compound; case; method; remark; standard Gibbs free energy change at 25 °C [kJ mol⁻¹]
aqueous conversion of [Cd(C2HO4)(H2O)5]⁺ (octahedral, singlet, ligand bound by 1 carboxyl O, protonated at carboxyl O) to [Cd(C2HO4)(H2O)4]⁺ (octahedral, singlet, ligand bound by 2 carboxyl O, protonated at carboxyl O); "balanced by liquid water; ligand, in any protonation state: oxalate"; LC-ωPBE-D3(BJ)/SMD//B3LYP-D4 with no outer waters; not checked against measurements; -7.3
the aqueous conversion of [Fe(C2H4NO2)3] (distorted octahedral, sextet, ligand bound by 3 amine N and 3 carboxyl O) to [Fe(C2H4NO2)2(C2H5NO2)(OH)] (octahedral, sextet, ligand bound by 2 amine N and 3 carboxyl O, protonated at amine N); "balanced by liquid water; ligand, in any protonation state: glycinate"; ωB97M-V/SMD//B3LYP-D4 with no outer waters; not checked against measurements; 22.1
the aqueous conversion of [WF3(OH)2(H2O)]⁻ (octahedral, triplet) to [WOF3(H2O)2]⁻ (octahedral, singlet); balanced by liquid water; LC-ωPBE-D3(BJ)/SMD//B3LYP-D4 with no outer waters; "not checked against measurements; a species may have a lower form"; 76.1
aqueous conversion of [Hf(C6H10NO4)(OH)(H2O)2] (distorted capped trigonal prismatic, singlet, ligand bound by 2 alcohol O, 1 amine N and 1 carboxyl O) to [Hf(C6H10NO4)(OH)(H2O)] (octahedral, singlet, ligand bound by 2 alcohol O, 1 amine N and 1 carboxyl O); "balanced by liquid water; ligand, in any protonation state: bicinate"; PBE0-D3(BJ)/SMD//B3LYP-D4 with no outer waters; not checked against measurements; -9.0